We ran DFT (r2SCAN) on a neutral S vacancy defect (Vac_{S}) (next to 3 Al and 1 Zn) in ZnAl5S8 (I-4m2) (28-atom cell, from the pure elements) and found that its E_form is 3.57 eV.
We ran r²SCAN+D3(BJ) on a neutral Zn vacancy defect (Vac_{Zn}) (site 1 of 7) in Zn7S5SeTe (R3m) (42-atom cell, from the pure elements) (remark: doubtful: it includes the strain energy of another functional's geometry) and found that its E_form is 3.67 eV.
We ran OFR2 on a neutral Ba vacancy in BaPd2Au4 (I4/mmm) (28-atom cell, from the pure elements) (remark: doubtful: it includes the strain energy of another functional's geometry) and found that its E_form is 4.18 eV.
We ran PET-OMAD-S (machine-learned potential) on neutral interstitial Cu (Cu_{i}) in cuprous telluride (C2/m) (24-atom cell, Cu-rich) (remark: doubtful: it includes the strain energy of another functional's geometry) and found that its E_form is 0.48 eV.
When a neutral Se vacancy defect (Vac_{Se}) in a sheet of In2S2Se (35-atom cell, from the pure elements) is calculated with MACE-MPA-0 (machine-learned potential), the E_form is 0.80 eV.
When a neutral In vacancy defect (Vac_{In}) (site 5 of 5) in ScIn5N6 (P3m1) (36-atom cell, from the pure elements) is calculated with DFT-PBEsol, the E_form is 6.69 eV.
We ran DFT (r2SCAN) on a neutral Li vacancy defect (Vac_{Li}) in Li3BaNb4O12 (Im-3) (40-atom cell, from the pure elements) and found that its E_form is 2.17 eV.
We ran DFT (r2SCAN) on a neutral As vacancy defect (Vac_{As}) (next to 1 B) in Al2BAs3 (Imm2) (30-atom cell, from the pure elements) and found that its E_form is 3.69 eV.
When a neutral Ag-on-Sn antisite (6-fold site) in AgTlSn2Cl6 (P1) (30-atom cell, from the pure elements) is calculated with DFT-PBEsol, the E_form is 1.96 eV.
When neutral interstitial Bi (Bi_{i}) in La5Rh2Bi (Fmmm) (32-atom cell, from the pure elements) is calculated with r²SCAN+D3(BJ)-ATM, the E_form is -0.84 eV.
When a neutral Pd vacancy in Pt5Pd2Zn (C2/m) (32-atom cell, from the pure elements) is calculated with DFT (r2SCAN), the E_form is 1.33 eV.
When a neutral Sb vacancy defect (Vac_{Sb}) (site 2 of 2) in Sr8Sb5Te (I-4) (28-atom cell, from the pure elements) is calculated with hybrid DFT (HSE06) (remark: doubtful: it includes the strain energy of another functional's geometry), the E_form is 1.30 eV.